Relaxed structures from a DFT study of interstitial H in amorphous In2O3

They can include metastable forms and reference structures, such as a clean host or a free molecule. Learned potentials proposed many of the starting structures, and made any amorphous part.

A periodic cell (HIn72O108, charge +1), relaxed in r2SCAN:
181
Lattice="13.4489 0 0 0 13.4489 0 0 0 13.4489" pbc="T T T"
In 5.156 0.556 0.138
O 9.033 3.85 0.146
In 2.299 7.625 0.201
In 2.212 12.487 0.21
In 5.067 10.281 0.286
In 13.291 10.397 0.363
O 9.738 0.562 0.465
O 3.997 6.488 0.485
O 12.173 1.781 0.736
In 10.685 8.279 0.81
O 3.31 0.65 1.024
O 6.93 0.691 1.067
O 7.084 7.528 1.106
In 8.22 12.381 1.069
In 11.726 13.174 1.094
In 7.986 5.479 1.2
O 6.975 10.676 1.244
O 3.542 11.339 1.192
In 10.171 2.519 1.258
O 1.416 9.186 1.277
O 0.441 12.327 1.337
In 2.132 2.264 1.449
O 1.004 6.374 1.362
In 12.672 5.049 1.561
O 3.517 3.865 1.723
O 4.516 8.972 1.815
O 12.214 9.468 1.924
O 11.619 6.773 2.037
O 0.695 3.646 2.148
O 10.275 11.758 2.078
In 5.102 7.049 2.17
O 6.171 5.13 2.52
In 7.514 9.137 2.557
O 11.33 3.703 2.693
O 9.564 8.69 2.676
In 2.859 10.003 2.69
In 13.443 7.891 2.76
H 9.866 12.311 2.785
O 8.795 2.734 2.858
In 2.018 5.195 2.892
O 12.079 0.354 3.116
In 7.398 1.301 3.101
O 8.245 12.876 3.136
In 12.83 2.285 3.169
O 8.885 5.639 3.158
O 1.419 1.278 3.298
In 4.797 3.816 3.421
In 11.031 10.179 3.424
In 0.488 12.806 3.478
O 3.555 6.443 3.564
O 5.521 1.942 3.703
O 0.257 5.943 3.827
In 10.409 6.972 3.821
O 6.44 7.676 3.849
O 1.419 8.782 4.005
O 2.095 11.586 4.013
In 9.846 3.834 4.33
O 12.783 11.205 4.284
O 2.931 3.796 4.434
In 7.093 5.781 4.362
O 11.903 8.389 4.465
O 7.327 10.115 4.472
O 3.888 9.677 4.557
In 7.555 12.191 4.949
O 5.477 12.613 4.866
O 9.98 11.025 5.001
O 13.414 3.023 5.095
In 2.859 7.71 5.144
In 1.916 2.103 5.207
O 5.526 4.568 5.347
O 10.987 5.432 5.295
In 5.689 9.072 5.381
In 3.678 11.8 5.425
O 7.609 0.893 5.45
In 0.881 10.217 5.47
In 5.444 1.085 5.607
O 10.418 2.257 5.593
O 8.236 4.646 5.711
In 13.213 5.271 5.694
O 9.5 7.727 5.686
O 13.297 0.113 5.821
In 11.649 12.087 5.827
O 3.288 0.67 6.097
In 8.762 9.656 6.096
In 3.551 4.793 6.275
O 1.942 6.073 6.314
O 4.647 7.421 6.269
In 11.519 8.365 6.536
In 12.196 2.188 6.689
O 1.965 8.827 6.798
O 12.62 10.219 6.798
O 2.052 11.448 6.817
O 4.783 10.663 6.903
O 7.873 11.453 6.918
In 9.098 1.284 6.959
In 9.415 5.948 6.956
O 2.384 3.109 7.087
O 7.082 8.746 7.089
In 6.64 4.06 7.159
O 12.917 6.932 7.153
O 10.519 13.01 7.213
O 5.494 2.175 7.403
O 12.85 4.145 7.469
In 1.034 13.135 7.51
O 10.179 10.039 7.857
O 4.774 5.069 7.963
O 7.445 5.943 8.028
In 5.703 7.227 8.019
In 1.376 7.308 8.107
In 3.24 9.923 8.119
O 0.075 1.5 8.248
In 3.574 1.655 8.197
O 8.054 2.881 8.196
O 10.522 7.389 8.227
In 6.452 10.561 8.202
O 10.805 1.847 8.34
O 10.253 4.761 8.42
O 8.133 0.284 8.608
In 9.249 11.988 8.562
In 0.942 3.429 8.74
In 12.046 5.713 8.758
In 12.226 10.368 8.857
O 2.436 0.077 9.027
O 13.152 12.217 9.042
O 5.237 9.061 9.058
O 0.882 5.661 9.268
In 6.715 1.588 9.376
In 9.366 8.696 9.395
In 9.741 3.137 9.541
O 2.834 8.167 9.453
In 11.907 0.609 9.621
O 0.159 8.925 9.607
O 2.877 3.077 9.697
O 8.179 10.455 9.741
O 5.904 11.944 9.655
O 2.748 11.006 9.904
O 4.764 1.148 9.986
In 4.368 4.643 9.972
In 7.464 5.651 10.119
O 5.473 6.505 10.193
O 6.278 3.798 10.255
O 11.037 9.547 10.435
In 4.126 12.607 10.389
O 10.42 12.574 10.356
In 1.103 12.584 10.645
O 0.076 3.621 10.682
O 8.249 7.498 10.695
O 11.668 6.146 10.797
In 4.738 8.293 10.901
O 8.888 4.418 10.998
In 1.841 9.358 10.955
O 10.804 2.056 11.129
In 12.484 7.974 11.138
O 13.229 0.608 11.232
O 7.741 1.529 11.283
In 1.098 5.287 11.349
In 6.948 11.28 11.324
In 3.057 2.12 11.565
O 3.173 4.827 11.693
In 9.484 0.529 11.795
O 2.729 13.434 11.795
O 1.073 7.314 11.883
In 10.354 10.898 11.919
O 6.229 9.386 12.082
In 7.297 3.282 12.208
O 1.125 11.029 12.163
In 12.884 2.428 12.296
In 10.403 5.155 12.267
O 3.438 8.988 12.332
O 8.543 12.098 12.376
O 5.291 12.194 12.417
O 4.869 2.504 12.686
In 7.891 8.115 12.683
O 1.535 2.572 12.913
O 12.209 8.805 12.912
O 12.149 4.419 13.096
O 6.52 4.955 13.095
O 9.375 9.478 13.089
O 11.803 11.747 13.051
In 4.458 4.56 13.39
O 9.44 6.648 13.39

A periodic cell (HIn72O108, charge +1), relaxed in HSE06:
181
Lattice="13.4489 0 0 0 13.4489 0 0 0 13.4489" pbc="T T T"
In 5.143 0.571 0.12
O 9.044 3.866 0.149
In 2.297 7.613 0.199
In 2.227 12.47 0.193
In 5.099 10.293 0.306
In 13.3 10.385 0.361
O 9.714 0.563 0.459
O 3.966 6.447 0.512
O 12.128 1.769 0.694
In 10.704 8.274 0.818
O 3.302 0.629 1.019
O 6.89 0.667 1.096
O 7.095 7.527 1.093
In 8.201 12.392 1.077
In 11.71 13.176 1.084
In 7.986 5.491 1.2
O 3.54 11.312 1.171
In 10.177 2.527 1.251
O 1.429 9.175 1.265
O 6.996 10.662 1.259
O 0.458 12.31 1.313
O 0.998 6.372 1.384
In 2.146 2.247 1.476
In 12.677 5.037 1.559
O 3.525 3.842 1.743
O 4.512 8.958 1.79
O 12.234 9.459 1.935
O 11.63 6.761 2.048
O 10.275 11.766 2.096
O 0.7 3.639 2.161
In 5.094 7.046 2.164
O 6.166 5.145 2.535
In 7.534 9.125 2.562
O 11.346 3.684 2.698
O 9.578 8.686 2.67
In 2.863 9.99 2.677
In 13.447 7.875 2.775
H 9.845 12.301 2.798
O 8.824 2.706 2.865
In 2.02 5.195 2.898
O 12.13 0.364 3.078
In 7.409 1.296 3.103
O 8.224 12.864 3.148
In 12.847 2.289 3.195
O 8.885 5.641 3.151
O 1.428 1.272 3.325
In 4.805 3.829 3.436
In 11.053 10.177 3.423
In 0.505 12.788 3.428
O 3.541 6.459 3.554
O 5.56 1.976 3.726
In 10.412 6.972 3.819
O 6.446 7.678 3.834
O 0.28 5.937 3.858
O 1.419 8.789 4.001
O 2.101 11.581 3.994
In 9.853 3.829 4.33
O 12.793 11.23 4.3
O 2.948 3.809 4.449
In 7.098 5.79 4.352
O 11.906 8.38 4.464
O 3.899 9.68 4.54
O 7.326 10.111 4.47
O 5.449 12.622 4.888
O 10.014 10.971 5.012
In 7.51 12.185 4.953
O 13.426 3.004 5.115
In 2.858 7.717 5.136
In 1.936 2.126 5.216
O 10.982 5.434 5.281
O 5.529 4.602 5.353
In 5.689 9.065 5.366
In 3.666 11.785 5.42
O 7.601 0.871 5.456
In 0.873 10.224 5.46
In 5.443 1.095 5.606
O 10.415 2.28 5.617
O 8.238 4.672 5.704
In 13.195 5.26 5.701
O 9.513 7.737 5.69
O 13.211 0.124 5.906
In 11.638 12.066 5.853
O 3.292 0.706 6.099
In 8.757 9.658 6.099
In 3.56 4.798 6.293
O 1.969 6.087 6.32
O 4.642 7.436 6.261
In 11.521 8.365 6.528
In 12.2 2.161 6.699
O 1.953 8.842 6.778
O 12.614 10.206 6.809
O 2.028 11.474 6.791
In 9.419 5.96 6.948
O 4.756 10.656 6.91
O 7.849 11.437 6.913
In 9.094 1.268 6.95
O 2.39 3.127 7.103
In 6.649 4.069 7.144
O 12.914 6.931 7.149
O 7.067 8.746 7.064
O 10.45 12.988 7.182
O 5.491 2.214 7.368
O 12.85 4.144 7.473
In 1.006 13.139 7.532
O 10.176 10.057 7.881
O 4.781 5.076 7.976
O 7.444 5.95 8.018
In 5.696 7.218 8.002
In 1.385 7.303 8.075
In 3.218 9.927 8.107
In 3.58 1.659 8.187
O 8.057 2.886 8.19
O 10.516 7.408 8.22
In 6.435 10.539 8.193
O 0.072 1.517 8.281
O 10.802 1.824 8.336
O 10.261 4.78 8.411
O 8.114 0.285 8.6
In 9.223 11.992 8.564
In 0.944 3.427 8.743
In 12.047 5.73 8.748
In 12.221 10.366 8.866
O 2.423 0.088 9.019
O 5.241 9.025 9.046
O 13.133 12.218 9.061
O 0.882 5.667 9.242
In 6.734 1.606 9.371
O 2.809 8.187 9.412
In 9.384 8.715 9.41
In 9.754 3.149 9.509
In 11.894 0.62 9.646
O 0.145 8.947 9.64
O 2.895 3.063 9.709
O 8.169 10.457 9.738
O 5.863 11.869 9.671
O 4.801 1.112 9.899
O 2.738 11.014 9.885
In 4.404 4.62 9.981
In 7.481 5.678 10.096
O 5.485 6.501 10.201
O 6.313 3.818 10.266
In 4.114 12.619 10.359
O 10.396 12.592 10.369
O 11.038 9.566 10.456
In 1.091 12.59 10.648
O 0.149 3.631 10.715
O 8.26 7.512 10.7
O 11.675 6.165 10.784
In 4.766 8.295 10.894
In 1.854 9.365 10.938
O 8.913 4.449 10.976
O 10.781 2.059 11.103
In 12.491 7.983 11.15
O 13.228 0.623 11.231
O 7.736 1.55 11.293
In 1.155 5.319 11.299
In 6.937 11.28 11.324
In 2.979 2.126 11.579
O 3.196 4.832 11.681
In 9.466 0.538 11.796
O 2.728 13.432 11.776
O 1.08 7.304 11.883
In 10.342 10.92 11.927
O 6.234 9.389 12.096
In 7.373 3.326 12.186
O 1.128 11.031 12.153
In 12.886 2.443 12.301
In 10.413 5.182 12.261
O 3.434 8.944 12.293
O 8.526 12.096 12.381
O 5.298 12.206 12.427
O 4.775 2.481 12.667
In 7.913 8.134 12.687
O 12.236 8.775 12.934
O 1.508 2.536 12.96
O 12.111 4.407 13.116
O 6.506 4.89 13.149
O 9.407 9.468 13.084
O 11.794 11.726 13.075
In 4.446 4.53 13.397
O 9.448 6.653 13.39
